Calculated properties

PtSn2Se6 (space group C2/m) by HSE06+D3 => volume per atom 24.9 A^3/atom